First-principles data

At the harmonic phonons (r²SCAN+U, with PBEsol's Born charges) level, titanium(II) fluoride (Fm-3m) shows a lowest optical phonon at Γ (negative if imaginary) by r2SCAN+U of 317 cm⁻¹, a highest phonon at Γ without the LO shift by r2SCAN+U of 369 cm⁻¹, a lowest phonon among the waves that double the cell (negative if imaginary) by r2SCAN+U of 169 cm⁻¹, a most imaginary phonon (negative, or 0 if there is none) by r2SCAN+U of 0 cm⁻¹, a top of the phonon spectrum by r2SCAN+U of 460 cm⁻¹ and a mean phonon frequency by r2SCAN+U of 289 cm⁻¹.